1. Ag2CuVTe4 (P-42m), Co substituting for Cu, 1 in 4: PBEsol substitution energy 0.48 eV
2. InZn₆Sr₂ (P3̄m1, no. 164): r2SCAN volume 21.1 Å³ per atom
3. (010) BiCuBaTe₃ surface (P2₁/m, no. 11), film thickness 4.4 Å: HLE16 ionization potential 5.64 eV
4. Nb₂ZrSi₂C₅ (P3m1, no. 156): HISS density of states within about 0.4 eV of the Fermi level 0.213 states/eV per atom
5. PtPd₄Te (C2/m, no. 12): PBEsol density 13.24 g/cm³, mean distance to the nearest neighbour 2.735 Å, lattice constant a 8.737 Å, lattice constant b 4.050 Å, lattice constant c 5.624 Å, β of the conventional cell 109.4 °
6. (100) Pd₃Ir surface (I4/mmm, no. 139), film thickness 5.8 Å: PBEsol work function 5.29 eV
7. CaPt2Ga2 (I4/mmm): HSE06 computed band gap 0.00 eV
8. Ga₃IrHf₂ (R3̄m, no. 166): r2SCAN density of states within about 0.4 eV of the Fermi level 0.531 states/eV per atom
9. ilmenite CdSnO3 (R-3), In substituting for Cd, 1 in 8: PBEsol substitution energy -0.52 eV
10. SrPd2Bi (R-3m), P substituting for Bi, 1 in 8: r2SCAN+SOC substitution energy -0.24 eV
11. (101̄0) InPtSr surface (P6̄2m, no. 189), film thickness 19.7 Å: HSE06 density of states within about 0.2 eV of the Fermi level 0.453 states/eV per atom
12. SnPt₃Ca₂ (R3̄m, no. 166), Fe-for-Pt substitution, on 1 of 12 sublattice sites: PBEsol+DMFT largest lasting moment of a d shell in the paramagnet 2.266 μB, largest instantaneous moment of a d shell 2.541 μB
13. (101̄1) Sn₂In₆Mg surface (P3̄m1, no. 164), film thickness 8.2 Å: PBEsol work function 3.98 eV
14. (001) Zn₂Fe surface (I4₁/amd, no. 141), film thickness 5.4 Å: PBEsol work function 4.53 eV
15. AlIn₃Cu₄Se₈ (P1, no. 1), Ge-for-In substitution (site 3 of 3), on 1 of 6 sublattice sites: PBEsol (remark: doubtful) substitution energy 1.18 eV
16. Cu2SiS3 (Cmc21): HSE06 computed band gap 2.50 eV [lab value: Cu2SiS3 (phase not stated): band gap 2.56 eV]
17. BiSn₃Cu₄ (Pmm2, no. 25), Cd-for-Bi substitution, on 1 of 4 sublattice sites: LDA density of states within about 0.4 eV of the Fermi level 0.341 states/eV per atom
18. Ag₃Ti₃Hf₃Hg₂Mg (Cmm2, no. 35): PBEsol computed band gap 0.00 eV
19. (112̄0) SnZnBa surface (P6₃/mmc, no. 194), film thickness 4.6 Å: r2SCAN surface energy 0.67 J/m²
20. Ba₄PI₅ (C2/m, no. 12): MGGAC computed band gap 2.34 eV
21. Nb2SC MAX phase (P63/mmc), (11-20) surface, 8.2 Å film: AM05 density of states within about 0.2 eV of the Fermi level 0.518 states/eV per atom
22. GaAgAu₄ (P2/m, no. 10): HISS computed band gap 0.00 eV
23. SbSeCl (R3̄m, no. 166), 2D slab, 2 layers thick: PBEsol+D3(BJ) electron affinity 4.64 eV
24. Cu2MnSiS4 (I-42m), neutral Mn vacancy, 32-atom cell: r2SCAN+rVV10 computed widest gap near the Fermi level 1.050 eV, computed gap between filled and empty levels 0.000 eV